r2SCAN run on tetragonal LaPPd2Si in I4mm finished: principal component of the electric field gradient at the lanthanum site = -0.91 ×10²¹ V/m², La quadrupolar asymmetry parameter ηQ = 0.00, absolute value of the nuclear quadrupole coupling constant of lanthanum = 4.53 MHz, highest nuclear quadrupole resonance frequency of lanthanum = 0.971 MHz, principal component of the electric field gradient at the silicon site = 1.91 ×10²¹ V/m², Si quadrupolar asymmetry parameter ηQ = 0.00